First-principles data

[r2SCAN+rVV10] tetragonal Hf0.5Zr0.5O2:Ca,Ta (P42/nmc, 6.25% Ca and 12.5% Ta relative to all cations), fully relaxed, single Hf13Zr13Ta4Ca2O64 SQS (remark: the tetragonal cell is distorted, and is tetragonal only on average): mean Z* of Ta = 6.25 e, mean Z* of Hf = 5.27 e, mean Z* of Zr = 5.37 e, mean Z* of Ca = 2.54 e, mean Z* of O = -2.63 e